r2SCAN run on Ru2TiSb (P4/mmm) finished: ΔHf = -0.4 eV/atom
vdW-DF run on Pt4Rh6LiAu (I4/mmm) (remark: doubtful: it includes the strain energy of another functional's geometry) finished: ΔHf = 0.0 eV/atom
r2SCAN run on SrRb2Se2O8 (R-3m) finished: ΔHf = -1.7 eV/atom
RPA@r2SCAN run on AuTa (P4/nmm) finished: ΔHf = -0.1 eV/atom
HSE06 run on Ta2Nb2Co4SiGe3 (I-42m) finished: ΔHf = -0.5 eV/atom
TM run on TaV2C2 (R-3m) finished: ΔHf = -0.6 eV/atom
r2SCAN+rVV10 run on Pb2CaSrO6 (Pmc21) finished: ΔHf = -2.0 eV/atom
PET-OMAD-S (machine-learned potential) run on Nb3HfP2 (I4mm) finished: ΔHf = -0.9 eV/atom
r2SCAN+SOC run on Ba2N2H (C2/c) finished: ΔHf = -0.7 eV/atom
rSCAN run on CdHg4SeTe4 (R3m) (remark: doubtful: it includes the strain energy of another functional's geometry) finished: ΔHf = -0.3 eV/atom
r2SCAN run on ZrTiMoN3 (Imm2) finished: ΔHf = -1.4 eV/atom
PBEsol run on SnZn2Pb4Te7 (R3m) finished: ΔHf = -0.3 eV/atom